Simulation summary

Q: What does r2SCAN give for trigonal DyAl₂Ge₂ (P3̄m1, trigonal) (remark: 4f moments left out)?
A: The net magnetic moment μ is 0.00 μ_B/atom.

Task: estimate the r²SCAN+rVV10 result for PbSi3Te4 (R3m).
Answer: net magnetic moment μ 0.00 μ_B/atom

Task: estimate the r2SCAN result for cubic Zr₄Zn₂O (Fd3̄m, cubic).
Answer: net magnetic moment μ 0.00 μ_B/atom

Task: estimate the r²SCAN+U result for monoclinic CuAsO₄ (C2/c, monoclinic).
Answer: net magnetic moment μ 0.00 μ_B/atom

Task: estimate the r²SCAN+rVV10 result for monoclinic Rb₄Hf₃S₁₄ (C2/c, monoclinic).
Answer: net magnetic moment μ 0.00 μ_B/atom

Task: estimate the HSE06 result for stannite CZGeSe (I4̄2m, tetragonal).
Answer: net magnetic moment μ 0.00 μ_B/atom

Task: estimate the r2SCAN result for hexagonal Pt₂InBi (P6̄m2, hexagonal).
Answer: net magnetic moment μ 0.00 μ_B/atom

Task: estimate the r2SCAN result for NdCuSb2 (P4/nmm) (remark: 4f moments left out).
Answer: net magnetic moment μ 0.00 μ_B/atom

Task: estimate the r²SCAN+rVV10 result for kusachiite (bismuth cuprate).
Answer: net magnetic moment μ 0.00 μ_B/atom

Q: What does r2SCAN give for tetragonal Al₂IrO₆ (P4₂/mnm, tetragonal)?
A: The net magnetic moment μ is 0.00 μ_B/atom.

Task: estimate the r2SCAN result for La4Rh3Si (Pmm2).
Answer: net magnetic moment μ 0.00 μ_B/atom

Q: What does r2SCAN give for cubic Pd₆AuTe (Fm3̄m, cubic)?
A: The net magnetic moment μ is 0.00 μ_B/atom.

Q: What does r²SCAN+rVV10 give for rhombohedral Ti₄MoC₄N (R3̄m, rhombohedral)?
A: The net magnetic moment μ is 0.00 μ_B/atom.

Q: What does r²SCAN+U give for monoclinic HfSnO₄ (P2/c, monoclinic)?
A: The net magnetic moment μ is 0.00 μ_B/atom.

Q: What does r2SCAN give for tetragonal TiCo₄Al₃ (I4/mmm, tetragonal)?
A: The net magnetic moment μ is 0.00 μ_B/atom.

Q: What does r2SCAN give for tetragonal Nb₂FeB₂ (P4/mbm, tetragonal)?
A: The net magnetic moment μ is 0.00 μ_B/atom.

Q: What does r²SCAN+rVV10 give for tetragonal Ga₂BiAs (P4̄m2, tetragonal)?
A: The net magnetic moment μ is 0.00 μ_B/atom.

Q: What does r²SCAN0 give for orthorhombic CuMgVO₄ (Cmcm, orthorhombic)?
A: The net magnetic moment μ is 0.00 μ_B/atom.

Task: estimate the r2SCAN result for orthorhombic Pd₂Te (Cmc2₁, orthorhombic).
Answer: net magnetic moment μ 0.00 μ_B/atom

Task: estimate the r²SCANh result for triclinic LiNb₂O₅ (P1, triclinic).
Answer: net magnetic moment μ 0.00 μ_B/atom

Task: estimate the r2SCAN result for orthorhombic Hf₃SiN (Cmcm, orthorhombic).
Answer: net magnetic moment μ 0.00 μ_B/atom

Q: What does r2SCAN give for orthorhombic HfNiSi (Pnma, orthorhombic)?
A: The net magnetic moment μ is 0.00 μ_B/atom.

Q: What does r2SCAN give for rhombohedral ScTaC (R3̄m, rhombohedral)?
A: The net magnetic moment μ is 0.00 μ_B/atom.

Q: What does r2SCAN give for orthorhombic Sc₂HfN₃ (Immm, orthorhombic)?
A: The net magnetic moment μ is 0.00 μ_B/atom.